When an O atom (bonded to 3 Ga; 3.30 Å from the defect) at an O vacancy (charge +2; the missing O was bonded to 1 In and 2 Ga; nearest metals Ga at 2.2 Å, In at 2.6 Å, Ga at 3.0 Å, Zn at 3.4 Å and In at 3.5 Å) in amorphous In-Ga-Zn oxide (In:Ga:Zn = 1:3:2) is calculated with LAK on r²SCAN geometries (remark: such values missed their lab check; a learned potential made the glass; includes a lasting rearrangement of the glass), the quadrupole coupling C_Q of ¹⁷O is 4.76 MHz.
We ran r²SCAN+rVV10//rev-vdW-DF2 on CCCHCCHO(a) → CCCHCCO(a) + H(a) on the Cu(111) facet (remark: not checked against measurements) and found that its reaction energy (each species adsorbed separately) is 0.55 eV.
We ran GGA-PBEsol on orthorhombic antipolar Hf0.25Zr0.75O2 (space group No. 61, Pbca) containing cerium on 6.25% of its cation sites (stress-free, one quasi-random Zr23Hf7Ce2O64 cell) and found that its shortest edge of the pseudocubic cell is 5.044 Å, its middle edge of the pseudocubic cell is 5.092 Å and its longest edge of the pseudocubic cell is 5.257 Å.
When the reaction GeH4(g) + Cl* → GeH3* + HCl(g) (exchange with a surface group; the two bonds swap partners) at a surface Si atom on (2×1) phase of Cl-covered Si(001) (2.36 nm² cell) is calculated with ωB97M-V//r²SCAN+rVV10 (remark: not checked against measurements; includes a rearrangement after desorption), the overall barrier (largest rise from any state to a later one, desorption included) is 1.94 eV.